Task: estimate the r²SCAN result for AgAuSe (100) (space group C2/m).
Answer: γ_surf 0.33 J/m^2

Q: What does r²SCAN give for Cd2SeS (space group I4_1/amd)?
A: The enthalpy of formation is -0.69 eV atom⁻¹.

Q: What does r²SCAN give for Zr2Sb (space group P6_3/mmc)?
A: The enthalpy of formation is -0.57 eV atom⁻¹.

Q: What does HSE06, as a correction to r²SCAN+rVV10 give for Cs2BaTe2 (0001) (space group P-3m1)?
A: The ionization energy I from DFT-HSE06 is 2.40 eV and the hybrid-functional (HSE06) electron affinity at the most stable facet is -0.38 eV.

Task: estimate the r²SCAN result for Mn2CoNi (space group Fm-3m).
Answer: mass per unit volume 7.89 g/cm3, ΔE vs. competing phases 10 meV/atom, cohesive energy per atom 4.21 eV atom⁻¹ and total DOS at the Fermi energy 0.42 per eV per atom

Q: What does RPA on RPBE's orbitals, for r²SCAN's lowest face give for BaHf2N3 (space group P-3m1)?
A: The RPA surface energy is 0.90 J/m^2.

Task: estimate the r²SCAN+rVV10 result for Sr6Bi2Mg2Te5 (space group R-3m).
Answer: V/N 35.3 Å^3/atom

Q: What does r²SCAN+rVV10, without spin-orbit coupling, over all directions give for Ag2BeSiSe2S2 (space group Pc)?
A: The conduction-band effective mass is 0.23 m_0.

Task: estimate the r²SCAN result for CaIr2Ge2 (space group I4/mmm).
Answer: calculated bandgap energy 0.00 eV

Q: What does r²SCAN give for Ti2WAl (space group Fm-3m) (face: (1 0 0))?
A: The area fraction of {100} facets in the Wulff shape is 2 %.

Task: estimate the r²SCAN result for Hf2W3Ru (space group R-3m).
Answer: mass per unit volume 15.82 g/cm3, ΔE vs. competing phases 164 meV/atom, cohesive energy per atom 7.36 eV atom⁻¹ and total DOS at the Fermi energy 0.66 per eV per atom

Q: What does r²SCAN give for Mo6Re (space group C2/m)?
A: The calculated bandgap energy is 0.00 eV.

Task: estimate the r²SCAN result for the (001) surface of Zr6C2N (space group C2/m).
Answer: workfunction 4.45 eV

Task: estimate the r²SCAN result for SrAgAsO4 (021) (space group Cmcm).
Answer: γ_surf 0.62 J/m^2

Task: estimate the HSE result for ThAl4C4 (space group P-3m1).
Answer: calculated direct gap Eg^dir 0.98 eV and calculated Eg (with SOC) 0.34 eV

Q: What does r²SCAN+rVV10 give for the (100) surface of AgIrTe4 (space group P2/m)?
A: The γ_surf is 0.46 J/m^2.